Simulation summary

| compound | space group | theory | result |
|---|---|---|---|
| PbSeO4 | P21/c | r2SCAN meta-GGA | electron effective mass 0.66 electron masses |
| Cl₅INa₆ | C2/m | r²SCAN+rVV10 shifted to the HSE06 gap | refractive index at long wavelengths 1.65; electronic permittivity 2.72; refractive index at 589 nm 1.67; birefringence at long wavelengths 0.001; birefringence at 589 nm 0.001; Abbe number 41 |
| Zr2IrPt | Pmc21 | r2SCAN meta-GGA | unscreened plasma energy of free electrons 3.35 eV; least unscreened plasma energy over polarisations 3.01 eV; lowest plasmon 13.72 eV; sunlight absorbed by an opaque piece 46 %; daylight through a 10 nm film 22 %; width of hyperbolic range 0.00 eV |
| PbCo₂(HPO₄)(PO₄)(OH)·H₂O | P2₁/m | r²SCAN+U | effective density of valence states at 300 K 9.5e+20 per cm³; distance to the next valence band of its spin 0.06 eV; distance to the valence top of the other spin 0.00 eV |
| BiF₂O₂Y | P4̄m2 | r2SCAN meta-GGA | bulk modulus 132 GPa |
| Ca-Zn-Sn compound Ca₄Zn₃Sn | R3̄m | r2SCAN meta-GGA | absorption of a small sphere in water (400 to 700 nm) 27 μm²/μm³; absorption of a small sphere in water (700 to 1350 nm) 8.1 μm²/μm³ |
| TlIn₄I₅ (thallium indium iodide) | R3̄m | r²SCAN+rVV10 | formation energy -0.51 eV per atom |
| PtAu2Sn2Ge2 | C2/m | HSE06 hybrid DFT | theoretical band gap 0.00 eV |